Calculated properties

| crystal | space group | case | theory | remark | result |
|---|---|---|---|---|---|
| V_O in a-Ga-Zn-O (Ga:Zn = 2:1) | - | model 8 (168 atoms/cell), Fermi level at E$_C$, reservoir ½O$_2$ | r2SCAN meta-GGA | a learned potential made the glass; not checked against measurements; corrected for the glass's own relaxation | lowest formation energy plus long-range migration barrier (charge +2) 4.66 eV |
| amorphous phase of In-Ga-Zn-O with 1:3:2 cation stoichiometry | - | Ga atom (bonded to 4 O; 3.52 Å from the defect) at an O vacancy (charge +2; the missing O was bonded to 2 In and 1 Zn; nearest metals In at 2.2 Å, In at 2.5 Å, Zn at 2.7 Å, Ga at 3.4 Å and Ga at 3.5 Å) | LAK on r2SCAN geometries | such values missed their lab check; a learned potential made the glass; includes a lasting rearrangement of the glass | quadrupole coupling C_Q of ⁷¹Ga 38.4 MHz |
| rutile GeO$_2$ | - | substitutional Sn on the Ge site (SnGe), neutral defects at 1e20 cm⁻³ | PBEsol (partly with r2SCAN force constants) + T-matrix and Boltzmann transport | the same calculation in r2SCAN missed its lab check | mean phonon-defect scattering rate (1.5 THz) 0.23 ns⁻¹; mean phonon-defect scattering rate (2 THz) 0.79 ns⁻¹; mean phonon-defect scattering rate (3 THz) 11 ns⁻¹; mean phonon-defect scattering rate (4 THz) 72 ns⁻¹; mean phonon-defect scattering rate (6 THz) 37 ns⁻¹; mean phonon-defect scattering rate (8 THz) 58 ns⁻¹ |
| Ga vacancy with added H near the interface of amorphous SiO2 on amorphous InGaZnO4 (model 2) | - | 2.4 Å into the a-InGaZnO$_4$ from interface 1 | HSE06 hybrid DFT | one site in one model; the defect moves or rebonds away from this site | net spin moment (charge state 0) 0.00 μB; length of the H atom's shortest bond, to O (charge state 0) 0.989 Å; intrinsic atomic orbital (IAO) charge of the H atom (charge state 0) 0.38 e |
| freestanding (100)-oriented tetragonal Hf$_{0.5}$Zr$_{0.5}$O$_2$ (P42/nmc) thin film with a thickness of 8 cation layers | - | planes indexed in a 3.6 × 3.6 × 5.2 Å lattice, alternating hafnium and zirconium planes, 2 F replacing oxygen at each of 3 site(s) per 37 Å² per face | r2SCAN+rVV10 | not checked against measurements; it may have no barrier to the lower form; only metastable | mean bond length of O bound to 3 cations (at the face with the lower vacuum level) 2.08 Å; mean Bader charge of O bound to 3 cations (at the face with the lower vacuum level) -1.29 e |
| Ti at the coincidence interface of Cu(111) with Ti(0001) | - | area per solute 0.66 nm², surface cell ratio 4:3, relative rotation 30°, residual Ti strain -0.6% / -0.6% | r2SCAN meta-GGA | not checked against measurements; an idealized interface, with no sites tried inside the Ti; the conductor would break within itself first | free-surface segregation energy from a substitutional site in bulk Cu (negative if bound) (solute on the Ti fracture surface) 0.66 eV |
| diamond (C) | - | H–C defect pair ($\mathrm{H_{i}}$–$\mathrm{C_{i}}$), lowest-energy structure taken separately for each charge | DD-r2SCAN | - | transition level above valence band (0/-1) 4.48 eV; pressure coefficient of the transition level's height above the valence band (0/-1) 2 meV/GPa; pressure coefficient of the transition level's depth below the conduction band (0/-1) 4 meV/GPa |
| amorphous SiO2 | - | reaction Si-O + H2 → Si-H + H-O of one molecule with one Si-O bond, at one 1.62 Å bond picked as typical, with the attacked Si bonded to 4 O, and the leaving O to 2 Si at an angle of 139° to the bond | PBE0-D3(BJ) on r2SCAN+rVV10 geometries | barely checked against measurements; a learned potential made the glass; probably about 0.2 eV too low, to judge by coupled cluster on molecules; the highest of 2 saddles | transition-state energy (relative to the free gas and the empty glass) 2.69 eV; activation barrier (from the molecule's lowest state beside the bond) 2.75 eV |
| additional Ba atom in F-doped silica glass (SiOF) with 7% F | - | q = +1 e, Fermi level in mid-gap, arithmetic mean over the global-minimum sites of the cells | r2SCAN meta-GGA | not checked against measurements; the glass is a bond-switching model | solution energy (against bulk Ba) -1.40 eV; solution energy (against a free Ba atom) -3.41 eV |
| wurtzite GaN with Gd on 16.7% of the cation sites | - | stress-free, one quasi-random Ga40Gd8N48 cell | r2SCAN meta-GGA | the same calculation in r2SCAN+rVV10 missed its lab check | optical permittivity perpendicular to c 5.87; optical permittivity along c 5.97 |
| gas-phase dissociative electron attachment e⁻ + Pt(CO)2(NCMe) → Pt(CO)(NCMe)⁻ + CO | - | NCMe: acetonitrile | PBE0-D3(BJ)//ωB97X-D3(BJ) | not checked against measurements | thermochemical threshold energy at 0 K 0.22 eV |
| Hf(SiH$_3$)$_4$⁻(g) → Hf(SiH$_3$)$_3$(g) + SiH$_3$⁻(g) | - | - | ωB97M-V//ωB97X-D3(BJ) | not checked against measurements | dissociation energy at 0 K 3.46 eV |
| GaAs | F-43m, #216 | uniaxial tension along [100] superimposed on a constant hydrostatic pressure of 8 GPa, other stress components relaxed, stress and strain relative to the hydrostatic state | HSE06 on r2SCAN geometries | past the first instability in r2SCAN; on a coarse k-mesh that may miss the band edges | band gap (at r2SCAN's highest stress) 0.00 eV |
| thermal atomic layer deposition of CoAl from CoCl$_2$, followed by Al(CH$_3$)$_2$Cl and then H$_2$, on the mixed Al/Co-terminated CoAl(110) surface | - | doses: 10 Pa for 2 s then 100 Pa for 10 s then 100 Pa for 10 s, with 5 s purges | a mean-field microkinetic model on rev-vdW-DF2 (worse than guessing on published processes) | this model missed its lab check; growth from the precursor alone may be false; self-limited growth, off the film's composition; growth may be false, as a reactant would probably just condense | net Al growth per cycle (200 °C) 0.94 atoms/nm²; net Co growth per cycle (200 °C) 7.0 atoms/nm² |
| beta-Si3N4 | P63/m | C on Si's site next to O on N's site, in its lowest form at each charge | HSE06 hybrid DFT | the supercell may bias an open shell's anisotropy; not checked against measurements | slope of the formation energy with tensile biaxial strain in the (001) plane (charge 0) 15 meV/%; slope of the formation energy with tensile strain under uniaxial stress along [100] (charge 0, minimum over orientations) -74 meV/%; slope of the formation energy with tensile strain under uniaxial stress along [100] (charge 0, maximum over orientations) 115 meV/% |
| clean RuAl(110) | - | surface Al atom (bonded to 6 Ru and 3 Al, and to Cl of the adsorbate; level with the adsorbate-free surface's top heavy atom) beside reacted SiHCl3 (split into Cl2Si (on Ru), H (on Ru) and Cl (on Al and Ru)), adsorption density 1.00 nm⁻² | RPBE ΔSCF on r2SCAN+rVV10 geometries | its lab check passed, but had no case like this; its calibration, in a metal, may not carry over; other products may be lower | core-level Al 2p3/2 binding energy (from the Fermi level, calibrated to one measured line) 72.33 eV |
| zinc blende AlP | - | substitutional Mg on the Al site (MgAl), -1 charge state, 1 × 10²⁰ defects per cm³, excluding phonon scattering by free carriers | HSE06 (partly with r2SCAN force constants) + T-matrix and Boltzmann transport | the same calculation in r2SCAN missed its lab check on dopants that give free carriers; the defect's scattering is probably a little low | lattice thermal conductivity at 300 K (free paths limited by boundaries to 20 nm) 12.0 W/(m K); lattice thermal conductivity at 300 K (free paths limited by boundaries to 100 nm) 26.7 W/(m K); lattice thermal conductivity at 300 K (free paths limited by boundaries to 1000 nm) 51.0 W/(m K) |
| gas-phase reaction Zr(NMe2)3(NEt2) → Zr(NMe2)2(NEt2) + NMe2 | - | - | ωB97M-V//PBE0-D3(BJ) | not checked against measurements | bond dissociation enthalpy at 298 K 373.2 kJ/mol; Gibbs energy of reaction at 298 K and 1 bar 316 kJ/mol; Gibbs energy of reaction at 500 K and 1 bar 275 kJ/mol; Gibbs energy of reaction at 700 K and 1 bar 235 kJ/mol |
| slab model of the orthorhombic Pbcn HfO$_2$ (101) surface (free-standing, 8 cation layers) | - | H$_2$O adsorbed on both surfaces at 3 per 41 Å² each, indexed to lattice parameters 4.9, 5.7 and 5.2 Å | LDA on r2SCAN+rVV10 geometries | not checked against measurements; sensitive to the arrangement of H | magnitude of the difference between its faces' vacuum levels 0.00 eV |
| (100) face of Si$_{0.5}$Ge$_{0.5}$ with a dimer reconstruction of 2×1 periodicity and one chemisorbed chlorine per dimer atom | - | recoil ejection of GeCl from the surface, kick 25° from the outward normal at a random open azimuth to the group GeCl as a whole, which has 2 Ge-Ge and 1 Ge-Si bonds to the surface and whose Ge lies 2.05 Å below the highest atom, 1.22 nm² cell at 0 K | PBEsol on r2SCAN geometries | not checked against measurements | frozen-atom removal energy (to take neutral GeCl far away with every atom frozen) 5.00 eV |
| aqueous half-reaction [MoO2Cl2(OH)(H2O)]⁻ + e⁻ ⇌ [MoO2Cl2(OH)]²⁻ + H2O | - | - | r2SCAN-D4/SMD//B3LYP-D4 with 12 explicit outer waters | the method's mean absolute error on like measurements is 0.30 V | standard reduction potential vs SHE -0.39 V |
| a-In-Zn-O (cation ratio In:Zn = 1:1) | - | O atom (bonded to 3 In and 1 Zn; 2.77 Å from the defect) at an O vacancy holding two H (charge 0; as two H on metals; the missing O was bonded to 2 In and 1 Zn; nearest metals Zn at 1.9 Å, In at 2.0 Å, In at 2.1 Å, In at 3.1 Å and In at 3.4 Å) | r2SCAN meta-GGA | not checked against measurements; a learned potential made the glass; includes a lasting rearrangement of the glass; with the core hole its sign may differ | initial-state O 1s binding-energy shift (relative to its element's mean in the defect-free film) 0.02 eV; initial-state O 1s binding-energy shift (relative to the same atom without the defect) 0.03 eV |
| CH$_3$O adlayer on the Si-terminated HfSi(210) surface (b < c < a) | - | periodic surface cell of 1.07 square nanometres | optB88-vdW//rev-vdW-DF2 | not checked against measurements; the surface itself rearranges; may be far too high, as forms that rebuild the surface were set aside | mean formation energy per adsorbate (15.0 per nm², against CH4(g), H2O(g) and H2(g)) 1.00 eV |
| clean Ru(0001) surface | - | reaction [C6H17N2Si]* + HfCp(NMe2)3 → NMe2* + [C6H17N2Si]Hf(C5H5)(NMe2)2* (HfCp(NMe2)3 = (cyclopentadienyl)tris(dimethylamido)hafnium) at a full inhibitor layer of bis(dimethylamino)dimethylsilane (bound by SiMe2(NMe2)2 → SiC6H17N2* + ½ H2; 1.9 per nm²), 10 Pa gas pressure, 1.57 nm² cell | transition-state theory on r2SCAN+rVV10 | not checked against measurements; a structure isn't fully relaxed; from a constrained structure, not a true saddle; with estimated vibrations | log10 of the prefactor of the reaction from the adsorbed state in s⁻¹ (250 °C) 8.4; log10 of the rate constant of the reaction from the adsorbed state in s⁻¹ (250 °C) -21.5 |